We ran r2SCAN+D3(BJ) on a neutral Cu vacancy in FrCuCl3 [C2/c] (30-atom cell) and found that its net spin moment of the cell is 7 μB and its largest spin moment on one atom is 0.805 μB.
We ran PBEsol on substitutional zinc on the gallium site (Zn_Ga) in TiMoGa [I4mm, tetragonal] (1 out of 9) and found that its density of states within about 0.4 eV of the Fermi level is 0.940 states/eV per atom.
When AlS [C2/m] is calculated with HSE06+D3(BJ), the calculated band gap is 2.1 eV.
When a neutral tungsten antisite on the hafnium site (W_Hf) in HfW2C2 [R-3m, rhombohedral] (35 atoms/cell) is calculated with r2SCAN-L, the density of states within about 0.4 eV of the Fermi level is 0.438 states/eV per atom.
When the (11-20) facet of BaNbRhO6 [P312, trigonal] (film 10.5 angstroms in thickness) is calculated with r2SCAN, the mean distance to the nearest neighbour is 1.952 Å, the distance between the film's outermost nuclei is 10.39 Å and the shortest distance between two atoms is 1.700 Å.
When Sc2CoSiGe [C2/m, monoclinic] is calculated with r2SCAN, the volume is 16 Å³/atom.
We ran r2SCAN on Ru2CoAg [P3m1, trigonal] and found that its elastic constant C12 is 186.2 GPa, its elastic constant C13 is 104.4 GPa, its elastic constant C33 is 314.8 GPa, its elastic constant C44 is 56.24 GPa, its largest spin moment on one atom is 1.921 μB and its Poisson's ratio (Hill average) is 0.328.
When Co2AgSn4 [R-3m, rhombohedral] is calculated with PBEsol, the bulk modulus is 104 GPa.
We ran PET-MAD-S 1.6 (machine-learned potential) on ordered LaSi0.875Ge0.125 [Cm, monoclinic] and found that its volume is 26 Å³/atom.
When substitutional niobium on the zirconium site (Nb_Zr) in MgZrAuAg [F-43m, cubic] (1 out of 8) is calculated with PBEsol, the substitution energy is 1.4 eV.
When Ti2Au2Al3Ga [Fmmm] is calculated with PET-MAD-S 1.6 (machine-learned potential), the bulk modulus is 115 GPa.
When substitutional strontium on the hafnium site (Sr_Hf) in scheelite-type HfGeO4 (1 out of 4) is calculated with HSE06 (remark: doubtful: the cell isn't fully relaxed), the calculated widest gap near the Fermi level is 4.462 eV, the calculated gap between filled and empty levels is 0.535 eV, the net spin moment of the cell is 2 μB and the largest spin moment on one atom is 0.391 μB.